Formula  Case  Functional  Remark  Conduction band discontinuity, E_c(WS2) − E_c(polar layer) [eV]  WS2 CB edge vs. vacuum below the polar layer [eV]
two-layer heterojunction with WS2 above and polar α-In2Se3 below  √7×√7 on 2×2 cells, rotated by 19°, the polar layer strained to fit, the polar layer's dipole towards WS2, which lies on its fourfold side  optB86b-vdW  not checked against measurements  0.704  -5.111